Task: estimate the an independent-particle absorption spectrum (r2SCAN, shifted to HSE06's gap) result for Al2GeTe (I-42d, no. 122) (gap: HSE06, wavelength: 589, thickness: 500).
Answer: calculated absorption onset relative to the band gap 0.71 eV, refractive index at 589 nm 3.65 and birefringence at 589 nm 0.019

Q: What does an independent-particle absorption spectrum (r2SCAN, shifted to HSE06's gap) give for Na3BiO4 (P2/c, no. 13) (gap: HSE06, wavelength: 589, thickness: 500)?
A: The calculated absorption onset relative to the band gap is 0.32 eV, the refractive index at 589 nm is 2.01 and the birefringence at 589 nm is 0.102.

Q: What does r2SCAN+rVV10 give for CdZn2O3 (Imm2) (gap: own, wavelength: 1390, thickness: 500)?
A: The calculated absorption onset relative to the band gap is 0.05 eV, the calculated Kane energy at the minimum direct band gap is 4.20 eV, the refractive index at 1390 nm is 2.41 and the birefringence at 1390 nm is 0.018.